Calculated properties

formula  space group  method  result
rock-salt lanthanum arsenide  Fm-3m  r²SCAN+rVV10  5d-projected local density of states at the Fermi level per eV per lanthanum atom 0.012; 4f-projected local density of states at the Fermi level per eV per lanthanum atom 0.005; 4s-projected local density of states at the Fermi level per eV per arsenic atom 0.00; 4p-projected local density of states at the Fermi level per eV per arsenic atom 0.022
trigonal Nb4Eu5O15  P-3m1  r2SCAN  5d-projected local density of states at the Fermi level per eV per europium atom 0.011; 4f-projected local density of states at the Fermi level per eV per europium atom 1.92; 4d-projected local density of states at the Fermi level per eV per niobium atom 0.051; 2p-projected local density of states at the Fermi level per eV per oxygen atom 0.010
tetragonal Nb3Y2Si4  P41212  r2SCAN  4d-projected local density of states at the Fermi level per eV per yttrium atom 0.36; 4d-projected local density of states at the Fermi level per eV per niobium atom 0.67; 3p-projected local density of states at the Fermi level per eV per silicon atom 0.091
orthorhombic InRaSb  Pnma  r²SCAN+rVV10  6d-projected local density of states at the Fermi level per eV per radium atom 0.023; 5s-projected local density of states at the Fermi level per eV per indium atom 0.030; 5p-projected local density of states at the Fermi level per eV per indium atom 0.050; 5s-projected local density of states at the Fermi level per eV per antimony atom 0.003; 5p-projected local density of states at the Fermi level per eV per antimony atom 0.051
tetragonal PdMg3Y4  P4/mmm  r2SCAN  4d-projected local density of states at the Fermi level per eV per yttrium atom 0.97; 4d-projected local density of states at the Fermi level per eV per palladium atom 0.14
V3Al2C  P4132  r2SCAN  3d-projected local density of states at the Fermi level per eV per vanadium atom 0.90; 3p-projected local density of states at the Fermi level per eV per aluminum atom 0.089; 2p-projected local density of states at the Fermi level per eV per carbon atom 0.059
hexagonal RhLi2  P6/mmm  r2SCAN  4d-projected local density of states at the Fermi level per eV per rhodium atom 0.59
monoclinic Sc6AsP2Te3  C2/m  r2SCAN  3d-projected local density of states at the Fermi level per eV per scandium atom 0.80; 4s-projected local density of states at the Fermi level per eV per arsenic atom 0.004; 4p-projected local density of states at the Fermi level per eV per arsenic atom 0.066; 3p-projected local density of states at the Fermi level per eV per phosphorus atom 0.046; 5s-projected local density of states at the Fermi level per eV per tellurium atom 0.004; 5p-projected local density of states at the Fermi level per eV per tellurium atom 0.081
TiPdSb  F-43m  r2SCAN  3d-projected local density of states at the Fermi level per eV per titanium atom 1.70; 4d-projected local density of states at the Fermi level per eV per palladium atom 0.28; 5s-projected local density of states at the Fermi level per eV per antimony atom 0.012; 5p-projected local density of states at the Fermi level per eV per antimony atom 0.16
orthorhombic Ga3Zn3Ti2  Pmmm  r2SCAN  3d-projected local density of states at the Fermi level per eV per titanium atom 0.88; 3d-projected local density of states at the Fermi level per eV per zinc atom 0.011; 4s-projected local density of states at the Fermi level per eV per gallium atom 0.010; 4p-projected local density of states at the Fermi level per eV per gallium atom 0.13
monoclinic Ga2Zr6C  P21/c  r2SCAN  4d-projected local density of states at the Fermi level per eV per zirconium atom 0.99; 4s-projected local density of states at the Fermi level per eV per gallium atom 0.016; 4p-projected local density of states at the Fermi level per eV per gallium atom 0.23; 2p-projected local density of states at the Fermi level per eV per carbon atom 0.13
orthorhombic Fe10YLa  Pmmm  r2SCAN  5d-projected local density of states at the Fermi level per eV per lanthanum atom 0.56; 4f-projected local density of states at the Fermi level per eV per lanthanum atom 0.051; 4d-projected local density of states at the Fermi level per eV per yttrium atom 0.43; 3d-projected local density of states at the Fermi level per eV per iron atom 0.66
rhombohedral Hf4InTe8  R-3m  r²SCAN+rVV10  5s-projected local density of states at the Fermi level per eV per indium atom 0.11; 5p-projected local density of states at the Fermi level per eV per indium atom 0.041; 5d-projected local density of states at the Fermi level per eV per hafnium atom 0.80; 5s-projected local density of states at the Fermi level per eV per tellurium atom 0.009; 5p-projected local density of states at the Fermi level per eV per tellurium atom 0.092
tetragonal IrTaTi2  P42/mmc  r2SCAN  3d-projected local density of states at the Fermi level per eV per titanium atom 0.75; 5d-projected local density of states at the Fermi level per eV per tantalum atom 0.54; 5d-projected local density of states at the Fermi level per eV per iridium atom 0.29
tetragonal Ga4Pt3MnCa2  P-4m2  r2SCAN  3d-projected local density of states at the Fermi level per eV per calcium atom 0.36; 3d-projected local density of states at the Fermi level per eV per manganese atom 0.56; 5d-projected local density of states at the Fermi level per eV per platinum atom 0.26; 4s-projected local density of states at the Fermi level per eV per gallium atom 0.049; 4p-projected local density of states at the Fermi level per eV per gallium atom 0.51
rhombohedral Ti3CrS8  R-3m  r²SCAN+rVV10  3d-projected local density of states at the Fermi level per eV per chromium atom 0.62; 3d-projected local density of states at the Fermi level per eV per titanium atom 0.12; 3p-projected local density of states at the Fermi level per eV per sulfur atom 0.34